calcium plumbate (Pbam); r²SCAN; single-particle level of the hole polaron measured from the VBM 0.69 eV; self-trapping energy E_ST of a hole 0.21 eV